{"formula": "Ti₂N", "sg": "P4₂/mnm, no. 136", "case": "diffusion of interstitial Al", "xc": "HSE06 on r2SCAN geometries", "remark": "not checked against measurements; a hybrid on so coarse a k-mesh is unreliable in a metal", "migration energy along [001] [eV]": 0.08}
{"formula": "TiTaN₂", "sg": "I4₁/amd, no. 141", "case": "diffusion of interstitial Co, an ordered alloy", "xc": "optB86b-vdW on r2SCAN geometries", "remark": "not checked against measurements", "migration energy along [010] [eV]": 0.74, "3D migration barrier [eV]": 0.79, "highest saddle-point energy along the Co diffusion path relative to bulk Co [eV]": 6.20}